We ran DFT-HSE06 on δ-Ga3Ni5 (r2SCAN-relaxed structure, c < a < b) and found that its v_F (Fermi-surface average) is 6.05 ×10⁵ m/s.
We ran DFT-HSE06 on Cl_i in rutile (titanium dioxide) (remark: the guest may have taken a host atom's site) and found that its minimum Cl–Ti interatomic distance in charge state +1 is 2.31 Å and its minimum Cl–Ti interatomic distance in charge state -1 is 2.33 Å.
When the dissociation of adsorbed SiCl4 into adsorbed SiCl3 and Cl on O-covered, Si-terminated tetragonal MoSi2(112) (12.1 O nm⁻²) (1.24 nm² surface supercell) is calculated with optB88-vdW//rev-vdW-DF2 (remark: not checked against measurements; the surface itself rearranges; the layer rearranges into a lower form than its reference; the layer has a lower arrangement that the search missed; may include a further rebuilding of the surface), the energy change of the surface reaction, each species adsorbed on its own is -0.55 eV.
We ran ωB97M-V//ωB97X-D3(BJ) on the gas-phase dissociative electron attachment e⁻ + SiMe2 → SiMe⁻ + CH3 (remark: not checked against measurements) and found that its thermochemical reaction threshold ΔE(0 K) is 2.52 eV.
When self-trapped holes (a peroxide at charge +2) in amorphous In-Ga oxide (In:Ga = 1:2) (on atoms within a few Å of an O site at the top of the valence band, originally bonded to In at 2.02 Å, In at 2.08 Å, In at 2.12 Å, Fermi level at the conduction band minimum, against the perfect film) is calculated with HSE06 (relaxed in HSE06) (remark: a learned potential made the glass; not checked against measurements, and a related check on crystals missed; one site in one model), the formation energy in charge state +2 is 3.85 eV and the formation energy in charge state +1 is 2.41 eV.
When Cu_Mg in MgO (magnesium oxide) (Fm-3m, cubic) (most stable geometry for each charge state) is calculated with DD-r2SCAN (remark: not checked against measurements), the defect relaxation volume in charge state +1 at E_F = E_VBM is -1.8 Å³ and the ΔV_rel (q = +1, E_F = E_C) is 8.6 Å³.
We ran transition-state theory on rev-vdW-DF2//r2SCAN+rVV10 on the reaction O-H* + HfCl4 → O-HfCl3* + HCl on a-Si2N2O with NH2, OH and NH surface densities of 1.7, 3.4 and 3.4 nm⁻² (1.18 nm² supercell, gas pressure 10 Pa) (remark: this method missed its lab check on sticking probabilities; includes a surface proton's move; its edge-sharing tetrahedra may be unusually reactive; one patch of a glass that a learned potential made; the saddle may be that of another motion; the slab has a lower form) and found that its Arrhenius activation energy for reaction from the adsorbed state (250 °C) is 0.89 eV and its common logarithm of the forward reaction rate coefficient (per second, from the adsorbed state) at 250 °C is 4.0.
When the reaction O-H* + SiMe2(NMe2)2 → O-SiMe2(NMe2)* + HNMe2 (with further changes of bonds; SiMe2(NMe2)2 = bis(dimethylamino)dimethylsilane) on amorphous WO3 with 4.1 OH/nm² (model of the native oxide on W) (1.46 nm² surface unit cell) is calculated with r2SCAN+rVV10 (remark: one patch of a glass that a learned potential made; other bonds change too), the product-state length of the newly formed Si–O bond is 1.61 Å.
We ran HSE06 (relaxed in HSE06) on interstitial H in amorphous In-Ga-Zn oxide (In:Ga:Zn = 1:4:1) (mean over samples) (remark: a learned potential made the glass; the activation energy is too high, to judge by measurements) and found that its effective long-range hopping barrier with the deepest site as energy zero, charge +1 is 1.46 eV.
We ran HSE06 ΔSCF on r2SCAN geometries on an O atom (of a hydroxyl; neighbours Ga at 1.93 Å (which has 4 O), Ga at 2.05 Å (5 O), In at 2.57 Å (5 O); H at 0.982 Å; 0.98 Å from the defect) at interstitial H (charge +1; as a hydroxyl; nearest metals Ga at 2.3 Å, Ga at 2.5 Å, In at 3.2 Å, Ga at 3.4 Å and In at 3.5 Å) in InGaZnO4 quenched into the amorphous state at 270 K ps⁻¹ (remark: a learned potential made the glass; includes a lasting rearrangement of the glass; without the cell's charged background, about 0.2 eV higher per unit of positive charge) and found that its oxygen 1s core-level binding energy minus its mean value in the film without defects is 2.53 eV.
When electron-impact cracking of TiF3(NH2) gas to TiF2(NH2)⁺ + F + 2e⁻ is calculated with r2SCAN-D4//ωB97X-D3(BJ) (remark: not checked against measurements), the thermochemical reaction threshold ΔE(0 K) is 13.90 eV.
When scission of chemisorbed CH3CH2CH2CH2 into adsorbed CH3CH2CH2CH and adsorbed H on CsCl-type RuSi(110) with Ru/Si termination is calculated with harmonic transition-state theory on r2SCAN+rVV10//rev-vdW-DF2 (remark: the same calculation in rev-vdW-DF2 missed its lab check on barriers), the log10 k_fwd (s⁻¹) at 200 °C is 6.1, the log10 k_fwd (s⁻¹) at 300 °C is 7.3, the log10 k_fwd (s⁻¹) at 400 °C is 8.1 and the log10 of the reverse rate constant in s⁻¹ at 300 °C, per site at unit coverages is 9.8.
We ran DFT-r2SCAN on the (110) APB in InSb (indium antimonide) (F-43m, cubic) (periodic faults 30 Å apart, at +2% equibiaxial in-plane strain, after lateral sliding from ideal registry) (remark: not checked against measurements; a shift away from the gap comes only from the repetition) and found that its computed bandgap narrowing is 0.151 eV, its valence band maximum relative to that of the perfect crystal is 0.315 eV and its conduction-band-edge shift with respect to the defect-free crystal, ΔE_CBM is 0.164 eV.
We ran DFT-HSE06 on a substitutional nitrogen impurity (N_O) in amorphous In-Ga-Zn-O of composition In:Ga:Zn = 3:2:1 (original O-site coordination: 1 Ga + 3 In at 1.97, 2.12, 2.19 and 2.22 Å, respectively) (remark: a learned potential made the glass; not checked against measurements, and a related check on crystals missed; a single hole may be bound too weakly; one site in one model) and found that its effective U of the defect is 0.49 eV.
When the gas-phase reaction AlMe2(SiH3) → AlMe2 + SiH3 is calculated with a collision-limit estimate on ωB97M(2)//PBE0-D3(BJ) (remark: not checked against measurements), the upper bound on log10(k∞/s⁻¹) at 200 °C is -15.7, the upper bound on log10(k∞/s⁻¹) at 300 °C is -10.0 and the upper bound on log10(k∞/s⁻¹) at 400 °C is -6.1.
When the gas-phase reaction TeMeCl → TeMe + Cl is calculated with a collision-limit estimate on r2SCAN-D4//PBE0-D3(BJ) (remark: not checked against measurements; spin-orbit coupling is treated only roughly), the upper bound on log10(k∞/s⁻¹) at 200 °C is -12.7, the upper bound on log10(k∞/s⁻¹) at 300 °C is -7.8 and the upper bound on log10(k∞/s⁻¹) at 400 °C is -4.3.
When interstitial Ru in zinc-blende ZnSe (F-43m) (with the pure elements as reservoirs) is calculated with DFT-HSE06 (remark: a lower state may be missing; a hybrid suits this metal reservoir poorly; not checked against measurements), the formation energy with the Fermi level at midgap is 2.83 eV, the ground-state defect charge for E_F − E_V = E_g/2 is 1 e, the defect formation energy at the valence band maximum (q = +2) is 0.74 eV, the defect formation energy at the valence band maximum (q = +1) is 1.62 eV and the defect formation energy at the valence band maximum (q = 0) is 3.21 eV.
We ran transition-state theory on r2SCAN+rVV10 on the reaction [C6H17NSi2]H* + Hf(NMe2)4 → [C6H17NSi2]Hf(NMe2)3* + HNMe2 (Hf(NMe2)4 = tetrakis(dimethylamido)hafnium) at a full inhibitor layer of hexamethyldisilazane (bound by SiMe3(NHSiMe3) → Si2C6H18N* + ½ H2; 2.0 per nm²) on W(110) (clean surface) (1.48 nm² supercell, gas pressure 10 Pa) (remark: not checked against measurements; with estimated vibrations) and found that its log10 of the net rate per site in s⁻¹ at 150 °C, ignoring competing reactions is -6.9, its log10 of the net rate per site in s⁻¹ at 250 °C, ignoring competing reactions is -6.9 and its log10 of the net rate per site in s⁻¹ at 350 °C, ignoring competing reactions is -6.8.
We ran LAK on r2SCAN geometries on a Zn atom (bonded to 4 O; 2.59 Å from the defect) at interstitial H (charge -1; as a hydroxyl; nearest metals Zn at 2.4 Å, Zn at 2.6 Å, Zn at 2.7 Å, Zn at 2.7 Å and Zn at 2.9 Å) in In-Zn-O in the amorphous phase (In:Zn at. ratio 1:1) (remark: such values missed their lab check; a learned potential made the glass; it may ionize in a larger cell; metals trap two of the electrons, and in HSE06 such forms are almost never as stable as charge +1; includes a lasting rearrangement of the glass) and found that its ⁶⁷Zn C_Q is 28.2 MHz.
When Ir(111): SiH2OC(CF3)(CHC(CF3)(O))* -> SiHOC(CF3)(CHC(CF3)(O))* + H* is calculated with rev-vdW-DF2 (remark: this method missed its lab check; a pose with a barely broken bond is lower; no saddle was found on the path), the E_a along the proposed path (from the adsorbed reactant) is 0.00 eV.
When polar orthorhombic (Pca21) HfO2 with Si on 6.25% of the cation sites (stress-free, one quasi-random Hf30Si2O64 cell, uniform polarization reversal through the tetragonal structure) is calculated with DFT (LDA) (remark: the same calculation in r2SCAN+rVV10 missed its lab check; the tetragonal structure is distorted; real films switch at far lower fields), the intrinsic coercive field for forward switching, from the steepest slope of the energy path is 11.9 MV/cm and the ideal coercive field from the steepest point of the switching energy profile, backward is 19.4 MV/cm.
We ran DFT-HSE06 on v_Ga in β-gallium oxide (C2/m, monoclinic) (charge -1, spin 1, on the Ga site with 4 O at a mean 1.84 Å, about C2h symmetry, nucleus: Ga with 6 O at 1.97 to 2.03 Å, part of the defect, 3.72 Å from the atom with the most spin) and found that its e²qQ/h for ⁶⁹Ga is 20.0 MHz, its asymmetry parameter of the electric-field-gradient (EFG) tensor is 0.47 and its spin density integrated over the atom's Voronoi cell is -0.001 electrons.
When the surface reaction Rh(CH2CHCH2)(ads) + O(ads) → Rh(CH2CHCH)(ads) + OH(ads) on Rh(211) is calculated with optB88-vdW//rev-vdW-DF2 (remark: this method puts whole depositions too far uphill), the energy change of the surface reaction, each species adsorbed on its own is -0.13 eV.
When AlMe3 adsorbed on bare bixbyite Y2O3(111) (adsorbed without dissociation, 0.52/nm²) is calculated with r2SCAN+rVV10 (remark: not checked against measurements), the adsorption energy with respect to half a free trimethylaluminium dimer is -2.37 eV.